Computed values

At the PBE0-D3(BJ) level, gaseous VO(OtBu)3 shows a shortest V–O bond distance between the central atom and a ligand of 1.570 angstrom, a longest center-to-ligand V-O distance of 1.752 angstrom, a central V atomic charge from intrinsic atomic orbitals of 1.49 e and a QTAIM charge on the central V of 2.28 e.
According to PBE0-D3(BJ), gaseous [V(OEt)4]2 (remark: a ground state's spin is unsure) has a shortest V–O bond distance between the central atom and a ligand of 1.770 angstrom, a longest center-to-ligand V-O distance of 2.085 angstrom, a central V atomic charge from intrinsic atomic orbitals of 1.51 e, a QTAIM charge on the central V of 2.20 e and an interatomic distance between the two central atoms of 3.169 angstrom.
At the ωB97X-D3(BJ) level, gaseous VO(OiPr)⁺ (doublet, cation of: isopropoxooxovanadium) shows a minimum V–O distance between central atom and ligand of 1.536 angstrom, a max. central atom-ligand distance d(V-O) of 1.696 angstrom and an oxygen–vanadium–oxygen angle of 119 °.